Simulation summary

[ωB97M-V/SMD//B3LYP-D4] first intermediate formed when OH⁻ cleaves the Si-N bond of Si(NHSiH3)2F-NHSiH3 (a silicon nitride model cluster) in water, 3 further explicit waters, etchant at 1 mol/L, associative path; at this point: adduct: Wiberg bond order (WBO) of the silicon–nitrogen bond to the leaving group = 0.73, IAO partial charge of the central Si = 1.76 e, IAO charge on the leaving N = -1.18 e, Wiberg bond index of the newly formed Si–O bond = 0.53
[hybrid DFT (HSE06)] boron carbide (B4C) in Cm, point defect Ni_{i} (remark: a lower state may be missing; this method missed its lab check on levels): zero-phonon transition energy for electron capture by the q = +1 defect = 2.59 eV, Franck-Condon shift d_FC for capture of an electron by a center of charge +1 = 0.24 eV, mean phonon energy of the q → q − 1 electron-capture transition with q = +1 = 80 meV, S (Huang–Rhys, lower bound) for e⁻ capture at q = +1 = 3.1, classical energy barrier to non-radiative electron capture by the defect in charge state +1 = 5.62 eV, luminescence peak if a centre of charge +1 captures an electron radiatively = 2.35 eV
[DD-PBE0 on HSE06 geometries] alpha-quartz silicon dioxide, point defect Be_{Si}, charge -1, spin 1/2, about C1 symmetry, nucleus: O with 1 Si at 1.62 Å and 1 Be at 1.64 Å, 2.27 Å from the atom with the most spin: ¹⁷O Fermi contact term = -76.8 MHz, ¹⁷O anisotropic HFCC A_aniso (A∥ = A_iso + 2A_aniso) = -76.1 MHz, electric quadrupole interaction constant eQV_zz/h of O-17 = -7.58 MHz, local spin population from Voronoi analysis = 0.469 electrons
[ωB97M-V//PBE0-D3(BJ)] the gas-phase reaction MoO2Cl2 → MoO2Cl + Cl: bond dissociation enthalpy (BDE) at 298 K = 401.9 kJ/mol, Gibbs free energy change of the reaction at 298 K and 1 bar = 358 kJ/mol, Gibbs free energy change of the reaction at 500 K and 1 bar = 328 kJ/mol, Gibbs free energy change of the reaction at 700 K and 1 bar = 298 kJ/mol
[HSE06 on r2SCAN geometries] amorphous InGaZnO4 (cooled at 270 K/ps), Zn atom (neighbours O at 1.96, 2.00 and 2.06 Å; H at 1.59 Å; nearest metal In at 3.05 Å; 1.59 Å from the defect) at an O vacancy holding two H (charge 0; as two H on metals; the missing O was bonded to 2 In and 2 Zn; nearest metals Zn at 1.8 Å, Zn at 2.0 Å, In at 2.2 Å, Ga at 3.4 Å and Ga at 3.5 Å) (remark: such values missed their lab check; a learned potential made the glass; includes a lasting rearrangement of the glass): ⁶⁷Zn quadrupole coupling C_Q (eQV_zz/h) = -24.1 MHz, electric field gradient asymmetry parameter = 0.80
[PBEsol on r2SCAN geometries] Ag in Fm-3m, inclusion of four hexagonally stacked layers on (111), both faces together (remark: not checked against measurements): fault energy per unit area = 51.2 mJ/m²
[r2SCAN+rVV10] columnar-ordered Sc-substituted wurtzite AlN (Sc on 33.3% of cation sites, filled columns parallel to the c axis), no applied stress, Al32Sc16N48 supercell, polarization reversed uniformly by way of the layered hexagonal phase (remark: this method missed its lab check; real films switch at far lower fields): intrinsic coercive field from the maximum slope of the switching path, forward = 16.4 MV/cm, intrinsic coercive field from the maximum slope of the switching path, backward = 16.4 MV/cm
[ωB97M-V/SMD//B3LYP-D4 with 12 explicit outer waters] aqueous [Sn(HO2)(OH)4(H2O)]⁻ ion, octahedral, singlet, ligand bound by 1 O, protonated at O; ligand, in any protonation state: peroxide: total intrinsic atomic orbital (IAO) charge on the outer waters = -0.35 e
[PBE0-D3(BJ)//ωB97X-D3(BJ)] gas-phase ionizing electron–TaCl4(NC4H8) collision yielding TaCl4 + NC4H8⁺ + 2e (fragment ion rearranged), ligand: pyrrolidino (remark: not checked against measurements): minimum energy thermochemically required for the reaction at 0 K = 8.55 eV
[DFT (r2SCAN)] NiSi in Pnma, free-standing 1.17 nm thick (010) film, 7 atomic layers, with 3.5 H atoms/nm² adsorbed in an ordered layer on the top face, 300 K, current along [001] (remark: not checked against measurements): ballistic conductance per unit width at E − E_F = -0.2 eV = 5.28 G₀/nm, ballistic conductance per unit width at E − E_F = -0.1 eV = 5.56 G₀/nm, ballistic conductance per unit width at E − E_F = +0.1 eV = 5.64 G₀/nm, ballistic conductance per unit width at E − E_F = +0.2 eV = 4.90 G₀/nm
[harmonic transition-state theory on optB88-vdW//rev-vdW-DF2] dissociation of adsorbed CHCHCHCH into CHCHCHC* and H* on Si-terminated t-MoSi2(112) (tetragonal) (remark: the same calculation in rev-vdW-DF2 missed its lab check on barriers): log10 k_fwd (s⁻¹) at 200 °C = 5.4, log10 k_fwd (s⁻¹) at 300 °C = 6.8, log10 k_fwd (s⁻¹) at 400 °C = 7.8, common logarithm of the rate constant of the back reaction in s⁻¹ per site, at 300 °C and unit coverages = 2.9
[r2SCAN + dilute-defect thermodynamics] pentatungsten trisilicide (W5Si3) in I4/mcm, off-stoichiometric, +0.2 at.% Si (remark: this method missed its lab check on diffusion in compounds): Q_eff for basal-plane diffusion via W vacancies at 300 °C, E_f + E_m = 4.52 eV, in-plane (basal) effective diffusion activation energy for interstitial Si at 300 °C, sum of formation and migration energies = 6.05 eV
[r2SCAN+rVV10] tetragonal BaTiO3(001) film (space group P4mm) between two short-circuited RuO2-terminated SrRuO3(001) electrodes, ferroelectric thickness 17 cation layers, BaO terminal planes, -1% strain along both in-plane axes, cubic perovskite SrRuO3 contacts strained to match the film, abrupt interfaces, one domain, first layer next to the electrode that P points away from (remark: not checked against measurements): Fermi-level density of states of cation layer 7 = 3e-07 per eV per cation, Fermi-level density of states of cation layer 8 = 4.1e-07 per eV per cation, Fermi-level density of states of cation layer 9 = 3.4e-08 per eV per cation, Fermi-level density of states of cation layer 10 = 4e-06 per eV per cation, Fermi-level density of states of cation layer 11 = 4.5e-07 per eV per cation, Fermi-level density of states of cation layer 12 = 7.9e-05 per eV per cation
[r2SCAN with semicore states] amorphous In-Ga-Zn oxide (In:Ga:Zn = 5:1:6), 30 In atoms, defect-free, quenched sample 4 (remark: such values missed their lab check, which had only other elements; a learned potential made the glass): average magnitude of the ¹¹⁵In quadrupole coupling constant C_Q over all In atoms = 199 MHz, magnitude of the ¹¹⁵In quadrupole coupling constant C_Q averaged over the 3 atoms with 4 O nearest neighbors = 226 MHz, magnitude of the ¹¹⁵In quadrupole coupling constant C_Q averaged over the 12 atoms with 5 O nearest neighbors = 202 MHz, magnitude of the ¹¹⁵In quadrupole coupling constant C_Q averaged over the 15 atoms with 6 O nearest neighbors = 192 MHz
[BEEF-vdW on rescaled rev-vdW-DF2 geometries] single Br dopant replacing a host atom 4.6 Å under the Ta(110) surface (remark: the same calculation in rev-vdW-DF2 missed its lab check on pure metals): substitutional formation energy E_f (μ_Br from gaseous HBr minus 1/2 H2, μ_Ta from bulk solid Ta) = 2.60 eV
[transition-state theory on HSE06-D3(BJ)//r2SCAN+rVV10] otherwise hydrogen-terminated 4H-SiC(0001) surface with steps one bilayer high, reaction C2H4(g) → C2H4* (addition to dangling bonds; one C atom bonds to the bare site) at a bare C atom at a step's edge, C-H at a neighbouring site, 2.62 nm² periodic surface cell (remark: r2SCAN+rVV10 missed its lab check on barriers): log₁₀ of the rate of crossing the barrier from the gas, per free site, in s⁻¹, at p = 1 Torr and T = 1100 °C = 2.0, log₁₀ of the rate of crossing the barrier from the gas, per free site, in s⁻¹, at p = 1 Torr and T = 1350 °C = 2.2, log₁₀ of the rate of crossing the barrier from the gas, per free site, in s⁻¹, at p = 1 Torr and T = 1600 °C = 2.3